- Hf2Bi2N (R-3m): vdW-DF-cx ρ 12.49 g/cm^3, energy relative to competing phases 89 meV/atom, electronic density of states at the Fermi level N(E$_F$) 0.37 per eV per atom
- P$_4$S$_3$ (Pnma): r²SCAN ε$_∞$ (r2SCAN) 4.65
- InAlP2 (P-4m2): r²SCAN elastic shear modulus 42 GPa, E-modulus 107 GPa
- KNi4Sc16Ge4Te16 (P-6m2): r²SCAN+rVV10 E$_{form}$ -1.25 eV per atom
- CoIrSi (Pnma): r²SCAN ρ 12.85 g/cm^3, energy relative to competing phases 60 meV/atom, atomization energy per atom 5.93 eV per atom, electronic density of states at the Fermi level N(E$_F$) 0.58 per eV per atom
- Ti3Ge2Si (Pnma): r²SCAN elastic shear modulus 87 GPa, E-modulus 217 GPa
- Ag$_2$Ga$_3$Mg$_2$NaS$_8$ (P$\bar{4}$): HSE net magnetization 0.00 μB per atom
- Al$_{13}$Ti$_4$Zr$_3$(115) slab (P4/mmm): r²SCAN surface energy γ 1.39 J/m2